First-principles data

TaTeSe, ultrathin sheet; r2SCAN meta-GGA; min. optical phonon freq. at Γ (imag. as negative): -100.8 cm⁻¹
tetragonal CoPtCu2 (space group #99); MACE-MPA-0 (machine-learned potential); min. optical phonon freq. at Γ (imag. as negative): 100.1 cm⁻¹